Simulation summary

Formula  Symmetry  System  Functional  Remark  Result
Al3Ru2  #139  Pt incorporated on the Al sublattice (next to 6 Al and 8 Ru), dopant: Pt, 6.67%  optB88-vdW  -  density of states within about 0.4 eV of the Fermi energy 0.272 states/eV per atom
CoCaTeO6  #149  neutral Li in an interstitial position, 27-site supercell  r2SCAN+rVV10  doubtful: the run may have ended in a false, metastable or unconverged electronic or spin state  density of states within about 0.4 eV of the Fermi energy 0.370 states/eV per atom; spin polarisation of the electronic states near the Fermi level -81.53 %; largest local spin magnetic moment μ_spin 0.565 μ_B
Al7Zn2Y3  #166  neutral Zn-on-Al antisite defect (6-fold site), 48-site supercell  HSE12s  -  density of states within about 0.4 eV of the Fermi energy 0.276 states/eV per atom
NbIr2Cu  I4/mmm  Fe substituting for Cu, 12.5% Fe  r2SCAN meta-GGA  -  density of states within about 0.4 eV of the Fermi energy 0.556 states/eV per atom; spin polarisation of the electronic states near the Fermi level -3.62 %; total spin magnetic moment of the cell 3.437 μ_B; largest local spin magnetic moment μ_spin 3.097 μ_B
Rh8W3Mo  #8  -  HSE06 hybrid DFT  -  density of states within about 0.4 eV of the Fermi energy 0.523 states/eV per atom
Nb2Sr3O7  #139  vanadium incorporated on the Nb sublattice, 1 out of 4  HSE06 hybrid DFT  -  density of states within about 0.4 eV of the Fermi energy 0.096 states/eV per atom; spin polarisation of the electronic states near the Fermi level -13.20 %; total spin magnetic moment of the cell 3.167 μ_B; largest local spin magnetic moment μ_spin 2.136 μ_B
MoTa3  #129  neutral missing Mo atom, 32-site supercell  r2SCAN meta-GGA  -  density of states within about 0.4 eV of the Fermi energy 1.010 states/eV per atom
NbSe4  #15  -  HISS  doubtful: the cell's symmetry or starting geometry may have kept it from a lower structure  density of states within about 0.4 eV of the Fermi energy 0.172 states/eV per atom
AuSe6Br2  #2  neutral Se-on-Br antisite defect, 27-site supercell  HSE06+D3(BJ)  doubtful: the average over energy may be far from the value at the Fermi level itself, and can even change the other way  density of states within about 0.4 eV of the Fermi energy 0.245 states/eV per atom
infinite-layer CuSrO2  #123  -  r2SCAN+rVV10  -  density of states within about 0.4 eV of the Fermi energy 0.178 states/eV per atom
Ga3BN2As2  #8  neutral missing Ga atom (site 2 of 3), 32-site supercell  DFT-LDA  -  density of states within about 0.4 eV of the Fermi energy 0.189 states/eV per atom
SrBa  #194  neutral missing Ba atom, 36-site supercell  DFT (PBEsol)  -  density of states within about 0.4 eV of the Fermi energy 1.528 states/eV per atom
Ru5Cu3V  #44  -  HSE03  -  density of states within about 0.4 eV of the Fermi energy 0.658 states/eV per atom
AgAuLa2Mg4  #38  Al incorporated on the Mg sublattice (next to 2 Ag, 1 Au, 5 La and 4 Mg), 1 out of 16  DFT (PBEsol)  -  density of states within about 0.4 eV of the Fermi energy 0.636 states/eV per atom
Cu7Zn2Ga2  Imm2  -  DFT-LDA  -  density of states within about 0.4 eV of the Fermi energy 0.269 states/eV per atom
CoCrTi2  #225  -  DFT (PBEsol)  -  density of states within about 0.4 eV of the Fermi energy 1.068 states/eV per atom; spin polarisation of the electronic states near the Fermi level -26.59 %; largest local spin magnetic moment μ_spin 0.565 μ_B
La2Rh4GaAs3  C222  Pd substituting for Rh (site 2 of 3), 1 in 12  HSE06 hybrid DFT  -  density of states within about 0.4 eV of the Fermi energy 0.443 states/eV per atom
SnGe6  Imm2  -  DFT (PBEsol)  doubtful: it relaxed to a cell whose proportions differ from the given one's by over 8%  density of states within about 0.4 eV of the Fermi energy 0.061 states/eV per atom
AlBa3O5  #140  -  r2SCAN+SOC  -  density of states within about 0.4 eV of the Fermi energy 0.795 states/eV per atom
Mn3Pt  Pm-3m  As substituting for Mn, 1 in 24  r2SCAN meta-GGA  -  density of states within about 0.4 eV of the Fermi energy 0.879 states/eV per atom; spin polarisation of the electronic states near the Fermi level 2.43 %; largest local spin magnetic moment μ_spin 3.513 μ_B
Mg4Ga3InZn8  #2  -  r2SCAN meta-GGA  -  density of states within about 0.4 eV of the Fermi energy 0.311 states/eV per atom; energy relative to the composition-weighted average of Zn2GaMg and Zn2InMg in their C2/m forms 7.199 meV per atom
Nb2B3  #15  Al incorporated on the B sublattice (site 1 of 3), 1 out of 30  r2SCAN+SOC  -  density of states within about 0.4 eV of the Fermi energy 0.280 states/eV per atom
CaPt3P  C2/m  -  r2SCAN meta-GGA  -  density of states within about 0.4 eV of the Fermi energy 0.385 states/eV per atom
SnSi3C  #160  neutral missing Si atom (site 1 of 6), 40-site supercell  vdW-DF2  -  density of states within about 0.4 eV of the Fermi energy 0.165 states/eV per atom